Computed values

According to r2SCAN, a (010) slab of Zn7PdTa16O48 (C2/m) has an E_surf of 1.10 J/m². At the r²SCAN+rVV10 level, the (131) surface of Y3InSe6 (Cmc21) shows an E_surf of 0.69 J/m². According to r²SCAN+rVV10, the (0001) surface of TlLaS2 (R-3m) has an E_surf of 0.30 J/m². At the r2SCAN level, a (111) slab of CrZr15O7N17 (P1) (remark: may be polar) shows an E_surf of 1.37 J/m². According to r²SCAN+rVV10, a (101) slab of NaPtGa2 (Pnma) has an E_surf of 0.88 J/m². According to r2SCAN, the (11-20) surface of Li3Sb(OH)6Cl2 (R-3m) has an E_surf of 0.35 J/m². According to r2SCAN, a (011) slab of K2TaVN4 (Pbca) has an E_surf of 1.50 J/m². At the r²SCAN+U+rVV10 level, the (001) surface of Fe2Cr2O9 (C2/c) shows an E_surf of 0.22 J/m². At the r2SCAN level, a (1-10) slab of Cd15Zn16AlPTe31 (P1) shows an E_surf of 0.28 J/m². At the r2SCAN level, a (310) slab of Sr3SbBr3 (Pm-3m) shows an E_surf of 0.37 J/m². At the r2SCAN level, a (100) slab of TiPd4Zn3 (P21/m) shows an E_surf of 1.45 J/m². At the r²SCAN+rVV10 level, a (010) slab of Zn4S3Cl2 (Cmc21) shows an E_surf of 0.17 J/m². According to r²SCAN+U, a (1-10) slab of gamma-Cu2V2O7 has an E_surf of 0.45 J/m². At the r2SCAN level, the (001) surface of YBiO2Cl2 (Pmm2) shows an E_surf of 0.08 J/m². At the r²SCAN+rVV10 level, a (0001) slab of CsCu6 (P-3m1) shows an E_surf of 0.11 J/m². At the r2SCAN level, the (112) surface of ZrRhGe (Pnma) shows an E_surf of 1.85 J/m². According to r²SCAN+rVV10, a (001) slab of Hf8C4N3 (C2/m) has an E_surf of 2.15 J/m². According to r2SCAN, a (001) slab of Zr3Nb2MnGe3 (Pmmn) has an E_surf of 1.80 J/m². According to r2SCAN, the (11-3) surface of TlBa2Ga3Te2Se6 (P2/m) has an E_surf of 0.31 J/m². According to r²SCAN+U+rVV10, the (2-1-12) surface of MgNi2F6 (P-31m) has an E_surf of 0.94 J/m². According to r2SCAN, a (121) slab of CaLaGaO4 (Pnma) has an E_surf of 1.06 J/m². At the r²SCAN+rVV10 level, the (31-1) surface of Tl2CS3 (C2/c) (remark: perhaps lowered by a distortion) shows an E_surf of 0.30 J/m². According to r2SCAN, a (01-15) slab of Ti4Mn2CoSn (R-3m) has an E_surf of 1.76 J/m². According to r2SCAN, a (01-12) slab of Pt2In3 (P-3m1) has an E_surf of 0.93 J/m². At the r2SCAN level, a (105) slab of Sc4TaN5 (Immm) shows an E_surf of 1.45 J/m². According to r2SCAN, a (001) slab of CaZr2WO8 (I-42m) has an E_surf of 0.69 J/m². According to r2SCAN, a (10-14) slab of ternary skutterudite Rh2Ge3Se3 (R-3) has an E_surf of 1.03 J/m². According to r2SCAN, a (201) slab of Mo3GaSi5 (C2) has an E_surf of 2.07 J/m². According to r²SCAN+rVV10, the (311) surface of BaAl2Te4 (Fddd) has an E_surf of 0.46 J/m². According to r²SCAN+U, a (110) slab of Mn5O8 (P4332) has an E_surf of 1.01 J/m². At the r2SCAN level, a (01-15) slab of TiW2C2 (R-3m) shows an E_surf of 1.89 J/m². According to r2SCAN, the (111) surface of Ni2As (P4/nmm) (no spin) has an E_surf of 0.94 J/m².